oxygen interstitial in the subsurface region of Cu(100), weakest-bound of 3 O_ads per cell (5.1 nm⁻²) taken to its lowest-energy O_sub site ≤ 2.15 Å deep, the rest remaining O_ads; rev-vdW-DF2; O local vibrational mode (LVM) frequency, lowest of three, host frozen: 220 1/cm; O local vibrational mode (LVM) frequency, middle of three, host frozen: 357 1/cm; largest of the three oxygen vibration frequencies in the rigid-lattice approximation: 383 1/cm
O at a subsurface interstitial site of FM Co(0001), weakest-bound of 2 O_ads per cell (4.2 nm⁻²) taken to its lowest-energy O_sub site ≤ 2.15 Å deep, the rest remaining O_ads; rev-vdW-DF2; O local vibrational mode (LVM) frequency, lowest of three, host frozen: 383 1/cm; O local vibrational mode (LVM) frequency, middle of three, host frozen: 490 1/cm; largest of the three oxygen vibration frequencies in the rigid-lattice approximation: 558 1/cm
subsurface interstitial O under the Si/Ti-terminated C54-TiSi2(131) surface, axes a < b < c, the most weakly bound atom of an adsorbed layer of 5.4 O atoms/nm² (4 per cell), with the others left on the surface, most stable site 2.15 to 4.3 Å deep; rev-vdW-DF2; O local vibrational mode (LVM) frequency, lowest of three, host frozen: 230 1/cm; O local vibrational mode (LVM) frequency, middle of three, host frozen: 535 1/cm; largest of the three oxygen vibration frequencies in the rigid-lattice approximation: 578 1/cm